formula	case	method	remark	harmonic frequency [cm^-1]
Q³ α-cristobalite SiO₂(101) surface (4.9 SiOH nm⁻²)	band of the O-H stretch of OH bonded to Si (one mode per cell) at the reacting site after the step O-H* + SiMe3(NMe2) → O-SiMe3* + HNMe2, supercell cross-section 1.6 nm²	rev-vdW-DF2	such values missed their lab check in r2SCAN+rVV10; the product may have lower forms	3687